Simulation summary

Calculations on SrCdH2O2F2 (space group Pm) (on the lattice of CaCdH2O2F2) with r2SCAN yield a static ε_r of 7.9.